First-principles data

[r2SCAN] Ni₅Al [Cmmm, orthorhombic]: net magnetic moment μ = 0.36 μB/atom
[r2SCAN+U+rVV10] PbFeBrCl4 [P-1]: electron effective mass mn* (density of states) = 14 m0, electron effective density of states (Nc) at 300 K = 1.4e+21 per cm³, E(next same-spin CB) − E(lowest CB) = 0.03 eV, effective mass of holes = 3.4 m0, hole DOS mass mdh = 3.0 m0, effective density of states in the valence band at 300 K = 1.3e+20 per cm³
[r2SCAN] Ni2PtGa [P4/mmm]: bare Drude plasma energy = 4.09 eV, minimum principal-axis bare plasma energy ħω_p,min = 3.62 eV, first (lowest) plasmon energy = 17.43 eV, quasi-static Q_LSPR (−ε1/ε2) at 633 nm = 0.32, solar absorptance of an opaque sample = 35 %, luminous transmittance of a 10 nm thick film = 17 %
[r2SCAN] Ni₃Cu [Pmm2, orthorhombic]: volume per atom = 10.7 Å3/atom